{"compound": "rhombohedral Hf2Zr3N5", "space_group": "R-3m", "method": "PET-MAD-S 1.6 (machine-learned potential)", "shear modulus (Hill average) [GPa]": 131.7, "Young's modulus (Hill average) [GPa]": 327.3, "elastic constant C11 [GPa]": 377.3, "elastic constant C12 [GPa]": 111.1, "elastic constant C13 [GPa]": 147.6, "elastic constant C33 [GPa]": 339.5}
{"compound": "rhombohedral Sc3AlO6", "space_group": "R3", "method": "rigid-ion Morse (force field)", "shear modulus (Hill average) [GPa]": 103.4, "Young's modulus (Hill average) [GPa]": 268.1, "highest zone-centre vibration of the computed cell [cm⁻¹]": 796.4, "energy of mixing from Sc2O3 and Al2O3 in the R-3c structure [meV/atom]": 75.35, "Poisson's ratio (Hill average)": 0.297, "longitudinal speed of sound in a polycrystal [km/s]": 9.539}
{"compound": "BaSrZrTiO6", "space_group": "F-43m", "method": "MACE-MPA-0 (machine-learned potential)", "shear modulus (Hill average) [GPa]": 76.41, "Young's modulus (Hill average) [GPa]": 197.4, "highest zone-centre vibration of the computed cell [cm⁻¹]": 773.0, "Poisson's ratio (Hill average)": 0.292, "longitudinal speed of sound in a polycrystal [km/s]": 6.861, "transverse speed of sound in a polycrystal [km/s]": 3.721}
{"compound": "tetragonal Co3Pt2Cu3", "space_group": "P4mm", "method": "MACE-MPA-0 (machine-learned potential)", "shear modulus (Hill average) [GPa]": 76.47, "Young's modulus (Hill average) [GPa]": 199.5, "elastic constant C11 [GPa]": 235.3, "elastic constant C12 [GPa]": 141.3, "elastic constant C13 [GPa]": 135.4, "elastic constant C33 [GPa]": 235.6}